Computed values

Within LDA, the (10-10) surface of SrCaF2 [R-3m] (11.8 Å film) is found to have a calculated band gap of 0.00 eV.
Mg2NiSi(10-10) [P63/mmc, #194] (7.1 Å thick) was studied in HSE12s, where its calculated band gap equals 0.00 eV.
Within HSE, InAlBP3(110) [Pmn21, #31] (10.5 Å thick) is found to have a calculated band gap of 1.11 eV.
The (100) surface of LiCl2 [P-1] (10.5 Å film) was studied in HSE, where its calculated band gap equals 4.31 eV.